First-principles data

* SnPb₃O₆ (R3): optPBE-vdW lowest optical phonon frequency at Γ (imaginary shown as negative) 81.56 1/cm
* CaO₆I₂ (C2/c): MACE-MPA-0 (machine-learned potential) lowest optical phonon frequency at Γ (imaginary shown as negative) 33.75 1/cm
* HgSnS (P21/m): DFT (PBEsol) lowest optical phonon frequency at Γ (imaginary shown as negative) 29.68 1/cm
* U2RhMg8 (P4/mmm): PET-OMat-S (machine-learned potential) lowest optical phonon frequency at Γ (imaginary shown as negative) 56.26 1/cm
* MnCoSi (I4mm): DFT (PBEsol) lowest optical phonon frequency at Γ (imaginary shown as negative) 213.9 1/cm
* C₁₈H₁₀Br₂N₂ (P2₁/c): rVV10 lowest optical phonon frequency at Γ (imaginary shown as negative) 31.84 1/cm
* YInF₆ (R3̄): PET-MAD-S 1.6 (machine-learned potential) lowest optical phonon frequency at Γ (imaginary shown as negative) 77.51 1/cm
* MgPt₂ (Pnma): EAM (force field) lowest optical phonon frequency at Γ (imaginary shown as negative) 24.08 1/cm
* Mo₃P₂ (P4/mbm): PET-OMat-S (machine-learned potential) lowest optical phonon frequency at Γ (imaginary shown as negative) -83.33 1/cm
* TiCo₆Ge₅ (Cmmm): DFT (PBEsol) lowest optical phonon frequency at Γ (imaginary shown as negative) 79.83 1/cm
* PdPtAu7 (P-31m): EAM (force field) lowest optical phonon frequency at Γ (imaginary shown as negative) 25.64 1/cm
* WCu7 (I4/mmm): MACE-MPA-0 (machine-learned potential) lowest optical phonon frequency at Γ (imaginary shown as negative) 64.65 1/cm
* HfTi2CrC4 (C2/m): DFT (PBEsol) lowest optical phonon frequency at Γ (imaginary shown as negative) 161.7 1/cm
* Ta₆NiPt (Pm3̄): PET-OMat-S (machine-learned potential) lowest optical phonon frequency at Γ (imaginary shown as negative) 79.74 1/cm
* Ga₂Al₄Sb₃As₃ (P3m1): DFT (r2SCAN) lowest optical phonon frequency at Γ (imaginary shown as negative) 29.14 1/cm
* Ni₃Tl₂SeS (R3m): DFT (r2SCAN) lowest optical phonon frequency at Γ (imaginary shown as negative) 61.77 1/cm
* Ti5Nb4Ir (P4/mmm): hybrid DFT (HSE06) (remark: doubtful: it relaxed to a cell whose proportions differ from the given one's by over 8%) lowest optical phonon frequency at Γ (imaginary shown as negative) 50.06 1/cm
* Ta2AuAl (I4/mmm): DFT (PBEsol) lowest optical phonon frequency at Γ (imaginary shown as negative) 98.91 1/cm
* K₃Na₂AuO₂Te (P4̄m2): SevenNet-0 (machine-learned potential) lowest optical phonon frequency at Γ (imaginary shown as negative) 39.31 1/cm
* CBr₄N₂S₃ (Pna2₁): optB88-vdW lowest optical phonon frequency at Γ (imaginary shown as negative) 28.48 1/cm
* CsSbTe2 (R3m): PET-OMat-S (machine-learned potential) lowest optical phonon frequency at Γ (imaginary shown as negative) 41.94 1/cm
* HgMgSeTe (R3m): DFT (PBEsol) lowest optical phonon frequency at Γ (imaginary shown as negative) 25.20 1/cm
* C₂₄H₁₂ (P2₁/c), pressurized to 1 GPa: HSE06+D3(BJ) lowest optical phonon frequency at Γ (imaginary shown as negative) 43.93 1/cm
* Zr₂Ir₃CuSi₄ (P4̄m2): DFT (PBEsol) lowest optical phonon frequency at Γ (imaginary shown as negative) 69.85 1/cm